Simulation summary

r2SCAN+rVV10 gives the reaction Si-O + HCl → Si-Cl + H-O of one molecule with one Si-O bond in amorphous SiOCN with 11 at.% H (Si$_{40}$O$_{40}$N$_{18}$C$_{10}$H$_{14}$ model) (at one 1.63 Å bond picked for a low transition state and for a low product, with the attacked Si bonded to 4 O, and the leaving O to 2 Si at an angle of 144° to the bond) (remark: this method missed its lab check on reaction energies; the glass is a bond-switching model) a reaction energy relative to the gas-phase molecule and the pristine glass (negative = exothermic) of -0.39 eV.

r2SCAN+rVV10//rev-vdW-DF2 gives cyclo[CH(SiI)CHCHCHCH](ads) → cyclo[CH(Si)CHCHCHCH](ads) + I(ads) on Ni/Si-terminated NiSi(010), axes ordered b < a < c (remark: not checked against measurements) a ΔE$_{rxn}$ (species adsorbed separately) of -0.14 eV.

rev-vdW-DF2 predicts that CH$_2$CH(CH$_2$)O* → CH$_2$CHCH$_2$* + O* on Pt(111) (remark: not checked against measurements) has a ΔE$_{rxn}$ (species adsorbed separately) of -0.29 eV.

r2SCAN+rVV10 predicts that the ligand transfer F* + AlCl(CH3)2 → Cl* + AlF(CH3)2, which hands Cl to a top Ga atom (originally bonded to 5 F; already with 1 Cl in place of as many F) on GaF$_3$(01$\bar{1}$2) (5-fold-coordinated site) (2.01 nm² cell) (remark: not checked against measurements; other bonds change too; the ligand ends on another atom) has a ΔE$_{rxn}$ (separated reactants → separated products) of -0.59 eV.

optB88-vdW//rev-vdW-DF2 predicts that the reaction Si2H6* → SiH3SiH2* + H* on Co/Si-terminated CoSi(100) precovered with 13.7 Si per nm² (1.17 nm² cell) (remark: not checked against measurements) has a ΔE$_{rxn}$ (species adsorbed separately) of -1.09 eV.

ωB97M-V//r2SCAN+rVV10 predicts that the ligand transfer F* + Si(CH3)4 → CH3* + SiF(CH3)3, which hands CH3 to a top Ga atom (originally bonded to 3 N and 3 F) on GaN (0001) slab carrying 0.75 F per top Ga (1.40 nm² cell) (remark: not checked against measurements; other bonds change too; the polar slab has an unscreened field) has a reaction energy from the most strongly bound state found to the separated products of 1.44 eV.

optB88-vdW//rev-vdW-DF2 gives the cleavage reaction N$_2$H$_4$(a) → 2 NH$_2$(a) on the CO-covered Mo(110) facet (7.1 CO per square nanometre) (1.12 nm² cell) (remark: not checked against measurements) a ΔE$_{rxn}$ (species adsorbed separately) of -2.30 eV.

RPBE//rev-vdW-DF2 gives the dissociation of adsorbed CH$_2$CC into adsorbed CH$_2$ and C2 on the Al-terminated NiAl(100) surface (remark: not checked against measurements) a ΔE$_{rxn}$ (species adsorbed separately) of 0.11 eV.